compound, case, method, remark, ETS − E(gas-phase reactant) [eV]
Ru(acac)3* → Ru(CH₃C(O)CHC(CH₂)O)(acac)2* + H* on Al-modified Ru(10-15) (Al coverage 5.9 nm⁻²), "1.69 nm² cell, acac: acetylacetonate", RPBE//rev-vdW-DF2, -, 0.53
decomposition of surface-bound N₂H₄ to surface-bound NH₂NH and H on Mo(110) with 7.1 coadsorbed CO per nm², 1.12 nm² cell, RPBE//rev-vdW-DF2, any barrier to entering the layer is left out, -0.27
dissociation of adsorbed CH₃CH(CH₃)OH to adsorbed CH₃CH(CH₃)O and H on Rh(111) with 1.9 preadsorbed acetylacetonate ligands per nm², "1.57 nm² cell, acac: acetylacetonate", RPBE//rev-vdW-DF2, "the barrier may be too high, as the path starts above the reactants' lowest state; any barrier to entering the layer is left out", 1.50
"loss of one H atom from adsorbed Si₂H₆ to the Ir(211) surface, leaving SiH₃SiH₂* and H*, at a fluorine precoverage of 12.8 atoms per nm²", 1.09 nm² cell, RPBE//rev-vdW-DF2, "the layer rearranges into a higher form than its reference, and a lower one may exist; the barrier may be too low, as DFT didn't follow the whole path; an earlier saddle may be higher", 0.81